When isolated bismuth atom on a free-standing hexagonal BN monolayer with a single boron vacancy is calculated with r2SCAN+rVV10 (remark: this method missed its lab check), the binding energy (at its deepest site, against the free atom, positive if bound) is 7.15 eV, the energy relative to bulk Bi (at its deepest site) is -4.61 eV and the energy relative to an adatom on the pristine sheet (at its deepest site) is -6.98 eV.